NaBiF₂Br₂ (No. 99), +1% biaxial strain parallel to (001) | PBE | strain energy 0.503 meV atom⁻¹ | average in-plane stress (tensile positive) 0.493 GPa
SnCdSSe, sheet, +0.8% biaxial strain in its plane | LDA | strain energy 0.470 meV atom⁻¹ | mean in-plane stress (σ_xx + σ_yy)/2 (negative in compression) 0.217 N/m